Calculated properties

Formula; Space group; System; Method; Remark; Result
HgSnAs2; I-42d; temperature: 300, mass of: Hg, mass: 65.4; Boltzmann equation in r2SCAN+rVV10, with Hg's mass set to 65.4; without scattering by electrons; "b-axis lattice thermal conductivity at room temperature (BTE, r2SCAN) with the atomic mass of one element changed 1.86 W/m·K; c-axis lattice thermal conductivity at room temperature from the Boltzmann transport equation in r2SCAN with the atomic mass of one element altered 1.91 W/m·K"
Gd4AsSe3; I4/mmm; temperature: 300, mass of: Gd, mass: 78.0; Boltzmann equation in r2SCAN, with Gd's mass set to 78; "without scattering by electrons or spins; metallic, and in good metals electrons carry most of the heat; the lattice part leaves out scattering by electrons, so may be too high"; "b-axis lattice thermal conductivity at room temperature (BTE, r2SCAN) with the atomic mass of one element changed 32.16 W/m·K; c-axis lattice thermal conductivity at room temperature from the Boltzmann transport equation in r2SCAN with the atomic mass of one element altered 25.03 W/m·K"
Y5AuTe4; I4/m; temperature: 300, mass of: Au, mass: 127.6; Boltzmann equation in r2SCAN+rVV10, with Au's mass set to 127.6; "without scattering by electrons; metallic, and in good metals electrons carry most of the heat; the lattice part leaves out scattering by electrons, so may be too high"; "b-axis lattice thermal conductivity at room temperature (BTE, r2SCAN) with the atomic mass of one element changed 8.99 W/m·K; c-axis lattice thermal conductivity at room temperature from the Boltzmann transport equation in r2SCAN with the atomic mass of one element altered 15.13 W/m·K"
Cu2HgIn2S5; Cm; temperature: 300, mass of: Hg, mass: 112.4; Boltzmann equation in r2SCAN, with Hg's mass set to 112.4; without scattering by electrons; "b-axis lattice thermal conductivity at room temperature (BTE, r2SCAN) with the atomic mass of one element changed 2.62 W/m·K; c-axis lattice thermal conductivity at room temperature from the Boltzmann transport equation in r2SCAN with the atomic mass of one element altered 1.74 W/m·K"
PtSe2; P-3m1; temperature: 300, mass of: Pt, mass: 106.4; Boltzmann equation in r2SCAN+rVV10, with Pt's mass set to 106.4; without scattering by electrons; "b-axis lattice thermal conductivity at room temperature (BTE, r2SCAN) with the atomic mass of one element changed 55.39 W/m·K; c-axis lattice thermal conductivity at room temperature from the Boltzmann transport equation in r2SCAN with the atomic mass of one element altered 3.77 W/m·K"
fluorite EuF2; -; temperature: 300, mass of: F, mass: 79.9; Boltzmann equation in r2SCAN, with F's mass set to 79.9; without scattering by electrons or spins; "b-axis lattice thermal conductivity at room temperature (BTE, r2SCAN) with the atomic mass of one element changed 4.70 W/m·K; c-axis lattice thermal conductivity at room temperature from the Boltzmann transport equation in r2SCAN with the atomic mass of one element altered 4.70 W/m·K"
HgIn4As4Se; R3m; temperature: 300, grain: 20, mass of: Hg, mass: 114.8; Boltzmann equation in r2SCAN+rVV10, with Hg's mass set to 114.8; without scattering by electrons; "b-axis lattice thermal conductivity at room temperature (BTE, r2SCAN) with the atomic mass of one element changed 3.75 W/m·K; c-axis lattice thermal conductivity at room temperature from the Boltzmann transport equation in r2SCAN with the atomic mass of one element altered 1.63 W/m·K; average lattice thermal conductivity at room temperature for a grain size of 20 nm (BTE, r2SCAN, atomic mass of one element modified) 1.39 W/m·K"
Y2SiS; I41/amd; temperature: 300, mass of: S, mass: 79.0; Boltzmann equation in r2SCAN, with S's mass set to 79; "without scattering by electrons; metallic, and in good metals electrons carry most of the heat; the lattice part leaves out scattering by electrons, so may be too high"; "b-axis lattice thermal conductivity at room temperature (BTE, r2SCAN) with the atomic mass of one element changed 21.24 W/m·K; c-axis lattice thermal conductivity at room temperature from the Boltzmann transport equation in r2SCAN with the atomic mass of one element altered 19.26 W/m·K"
Ni2FeSbO6; R3; temperature: 300, mass of: O, mass: 128.0; Boltzmann equation in r2SCAN, with O's mass set to 128; without scattering by spins; "b-axis lattice thermal conductivity at room temperature (BTE, r2SCAN) with the atomic mass of one element changed 6.41 W/m·K; c-axis lattice thermal conductivity at room temperature from the Boltzmann transport equation in r2SCAN with the atomic mass of one element altered 6.07 W/m·K"
LaSiH; Cmcm; temperature: 300, mass of: Si, mass: 72.6; Boltzmann equation in r2SCAN, with Si's mass set to 72.6; "without scattering by electrons; metallic, and in good metals electrons carry most of the heat; the lattice part leaves out scattering by electrons, so may be too high"; "b-axis lattice thermal conductivity at room temperature (BTE, r2SCAN) with the atomic mass of one element changed 9.86 W/m·K; c-axis lattice thermal conductivity at room temperature from the Boltzmann transport equation in r2SCAN with the atomic mass of one element altered 21.23 W/m·K"
Y2Sc2Ga2O; I4/mmm; temperature: 300, mass of: Y, mass: 45.0; Boltzmann equation in r2SCAN, with Y's mass set to 45; "without scattering by electrons; metallic, and in good metals electrons carry most of the heat; the lattice part leaves out scattering by electrons, so may be too high"; "b-axis lattice thermal conductivity at room temperature (BTE, r2SCAN) with the atomic mass of one element changed 12.84 W/m·K; c-axis lattice thermal conductivity at room temperature from the Boltzmann transport equation in r2SCAN with the atomic mass of one element altered 4.76 W/m·K"
NiTeO4; P21/c; temperature: 300, mass of: Te, mass: 51.0; Boltzmann equation in r2SCAN, with Te's mass set to 51; without scattering by spins; "b-axis lattice thermal conductivity at room temperature (BTE, r2SCAN) with the atomic mass of one element changed 15.51 W/m·K; c-axis lattice thermal conductivity at room temperature from the Boltzmann transport equation in r2SCAN with the atomic mass of one element altered 21.29 W/m·K"
CuHg2InSe4; I-42m; temperature: 300, mass of: Hg, mass: 89.0; Boltzmann equation in r2SCAN, with Hg's mass set to 89; without scattering by electrons; "b-axis lattice thermal conductivity at room temperature (BTE, r2SCAN) with the atomic mass of one element changed 1.73 W/m·K; c-axis lattice thermal conductivity at room temperature from the Boltzmann transport equation in r2SCAN with the atomic mass of one element altered 1.50 W/m·K"
PdS; P42/mmc; temperature: 300, mass of: S, mass: 43.1; Boltzmann equation in r2SCAN, with S's mass set to 43.1; without scattering by electrons; "b-axis lattice thermal conductivity at room temperature (BTE, r2SCAN) with the atomic mass of one element changed 40.90 W/m·K; c-axis lattice thermal conductivity at room temperature from the Boltzmann transport equation in r2SCAN with the atomic mass of one element altered 30.94 W/m·K"
Cs4IrO4; C2/m; temperature: 300, mass of: Cs, mass: 39.1; Boltzmann equation in r2SCAN, with Cs's mass set to 39.1; without scattering by spins; "b-axis lattice thermal conductivity at room temperature (BTE, r2SCAN) with the atomic mass of one element changed 1.52 W/m·K; c-axis lattice thermal conductivity at room temperature from the Boltzmann transport equation in r2SCAN with the atomic mass of one element altered 1.14 W/m·K"
Sc3AlN2; P63/mmc; temperature: 300, mass of: Sc, mass: 178.5; Boltzmann equation in r2SCAN, with Sc's mass set to 178.5; "without scattering by electrons; metallic, and in good metals electrons carry most of the heat; the lattice part leaves out scattering by electrons, so may be too high"; "b-axis lattice thermal conductivity at room temperature (BTE, r2SCAN) with the atomic mass of one element changed 8.59 W/m·K; c-axis lattice thermal conductivity at room temperature from the Boltzmann transport equation in r2SCAN with the atomic mass of one element altered 4.17 W/m·K"
MgAlCrO4 spinel; Imma; temperature: 300, mass of: Cr, mass: 27.0; Boltzmann equation in r2SCAN, with Cr's mass set to 27; without scattering by spins; "b-axis lattice thermal conductivity at room temperature (BTE, r2SCAN) with the atomic mass of one element changed 44.33 W/m·K; c-axis lattice thermal conductivity at room temperature from the Boltzmann transport equation in r2SCAN with the atomic mass of one element altered 45.92 W/m·K"
AgCuHgGeTe4; I-4; temperature: 300, mass of: Ge, mass: 300.0; Boltzmann equation in r2SCAN, with Ge's mass set to 300; without scattering by electrons; "b-axis lattice thermal conductivity at room temperature (BTE, r2SCAN) with the atomic mass of one element changed 1.40 W/m·K; c-axis lattice thermal conductivity at room temperature from the Boltzmann transport equation in r2SCAN with the atomic mass of one element altered 1.32 W/m·K"
La2SiP; Cmcm; temperature: 300, mass of: La, mass: 30.0; Boltzmann equation in r2SCAN, with La's mass set to 30; "without scattering by electrons; metallic, and in good metals electrons carry most of the heat; the lattice part leaves out scattering by electrons, so may be too high"; "b-axis lattice thermal conductivity at room temperature (BTE, r2SCAN) with the atomic mass of one element changed 6.03 W/m·K; c-axis lattice thermal conductivity at room temperature from the Boltzmann transport equation in r2SCAN with the atomic mass of one element altered 23.77 W/m·K"
Pd2InO4; I41/a; temperature: 300, mass of: In, mass: 40.0; Boltzmann equation in r2SCAN, with In's mass set to 40; "without scattering by electrons; metallic, and in good metals electrons carry most of the heat; the lattice part leaves out scattering by electrons, so may be too high"; "b-axis lattice thermal conductivity at room temperature (BTE, r2SCAN) with the atomic mass of one element changed 9.54 W/m·K; c-axis lattice thermal conductivity at room temperature from the Boltzmann transport equation in r2SCAN with the atomic mass of one element altered 6.03 W/m·K"
Sc2InO; P63/mmc; temperature: 300, grain: 20, mass of: In, mass: 60.0; Boltzmann equation in r2SCAN, with In's mass set to 60; "without scattering by electrons; metallic, and in good metals electrons carry most of the heat; the lattice part leaves out scattering by electrons, so may be too high"; "b-axis lattice thermal conductivity at room temperature (BTE, r2SCAN) with the atomic mass of one element changed 13.63 W/m·K; c-axis lattice thermal conductivity at room temperature from the Boltzmann transport equation in r2SCAN with the atomic mass of one element altered 8.49 W/m·K; average lattice thermal conductivity at room temperature for a grain size of 20 nm (BTE, r2SCAN, atomic mass of one element modified) 5.22 W/m·K"
double perovskite Sr2GdRuO6; -; temperature: 300, mass of: Sr, mass: 200.0; Boltzmann equation in r2SCAN, with Sr's mass set to 200; without scattering by spins; "b-axis lattice thermal conductivity at room temperature (BTE, r2SCAN) with the atomic mass of one element changed 2.77 W/m·K; c-axis lattice thermal conductivity at room temperature from the Boltzmann transport equation in r2SCAN with the atomic mass of one element altered 2.89 W/m·K"
Mg2VO3; P-3m1; temperature: 300, mass of: Mg, mass: 50.9; Boltzmann equation in r2SCAN, with Mg's mass set to 50.9; without scattering by spins; "b-axis lattice thermal conductivity at room temperature (BTE, r2SCAN) with the atomic mass of one element changed 20.78 W/m·K; c-axis lattice thermal conductivity at room temperature from the Boltzmann transport equation in r2SCAN with the atomic mass of one element altered 25.04 W/m·K"
Gd3SbO7; Cmcm; temperature: 300, mass of: Gd, mass: 88.9; Boltzmann equation in r2SCAN, with Gd's mass set to 88.9; without scattering by spins; "b-axis lattice thermal conductivity at room temperature (BTE, r2SCAN) with the atomic mass of one element changed 2.25 W/m·K; c-axis lattice thermal conductivity at room temperature from the Boltzmann transport equation in r2SCAN with the atomic mass of one element altered 3.50 W/m·K"
GdBiTe; P4/nmm; temperature: 300, grain: 50, mass of: Bi, mass: 52.2; Boltzmann equation in r2SCAN, with Bi's mass set to 52.2; "without scattering by electrons or spins; metallic, and in good metals electrons carry most of the heat; the lattice part leaves out scattering by electrons, so may be too high"; "b-axis lattice thermal conductivity at room temperature (BTE, r2SCAN) with the atomic mass of one element changed 8.38 W/m·K; c-axis lattice thermal conductivity at room temperature from the Boltzmann transport equation in r2SCAN with the atomic mass of one element altered 1.85 W/m·K; average lattice thermal conductivity at room temperature for a grain size of 50 nm (BTE, r2SCAN, atomic mass of one element modified) 4.66 W/m·K"
SrSb; P-62m; temperature: 300, mass of: Sb, mass: 67.7; Boltzmann equation in r2SCAN, with Sb's mass set to 67.7; without scattering by electrons; "b-axis lattice thermal conductivity at room temperature (BTE, r2SCAN) with the atomic mass of one element changed 3.14 W/m·K; c-axis lattice thermal conductivity at room temperature from the Boltzmann transport equation in r2SCAN with the atomic mass of one element altered 3.72 W/m·K"
CrTeBr; Pmmn; temperature: 300, mass of: Te, mass: 32.1; Boltzmann equation in r2SCAN+rVV10, with Te's mass set to 32.1; "without scattering by electrons or spins; metallic, and in good metals electrons carry most of the heat; the lattice part leaves out scattering by electrons, so may be too high"; "b-axis lattice thermal conductivity at room temperature (BTE, r2SCAN) with the atomic mass of one element changed 6.87 W/m·K; c-axis lattice thermal conductivity at room temperature from the Boltzmann transport equation in r2SCAN with the atomic mass of one element altered 1.10 W/m·K"
Li2Ni3F8; C2/m; temperature: 300, mass of: Ni, mass: 7.0; Boltzmann equation in r2SCAN, with Ni's mass set to 7; without scattering by spins; "b-axis lattice thermal conductivity at room temperature (BTE, r2SCAN) with the atomic mass of one element changed 14.73 W/m·K; c-axis lattice thermal conductivity at room temperature from the Boltzmann transport equation in r2SCAN with the atomic mass of one element altered 16.10 W/m·K"
MnAl2O4 spinel; Fd-3m; temperature: 300, mass of: Mn, mass: 24.3; Boltzmann equation in r2SCAN, with Mn's mass set to 24.3; without scattering by spins; "b-axis lattice thermal conductivity at room temperature (BTE, r2SCAN) with the atomic mass of one element changed 21.00 W/m·K; c-axis lattice thermal conductivity at room temperature from the Boltzmann transport equation in r2SCAN with the atomic mass of one element altered 21.00 W/m·K"
Sc3CrO6; R-3; temperature: 300, mass of: Cr, mass: 192.2; Boltzmann equation in r2SCAN, with Cr's mass set to 192.2; without scattering by spins; "b-axis lattice thermal conductivity at room temperature (BTE, r2SCAN) with the atomic mass of one element changed 14.95 W/m·K; c-axis lattice thermal conductivity at room temperature from the Boltzmann transport equation in r2SCAN with the atomic mass of one element altered 13.90 W/m·K"
Gd5Y3O12; I212121; temperature: 300, grain: 20, mass of: Gd, mass: 88.9; Boltzmann equation in r2SCAN, with Gd's mass set to 88.9; without scattering by spins; "b-axis lattice thermal conductivity at room temperature (BTE, r2SCAN) with the atomic mass of one element changed 11.56 W/m·K; c-axis lattice thermal conductivity at room temperature from the Boltzmann transport equation in r2SCAN with the atomic mass of one element altered 11.43 W/m·K; average lattice thermal conductivity at room temperature for a grain size of 20 nm (BTE, r2SCAN, atomic mass of one element modified) 3.49 W/m·K"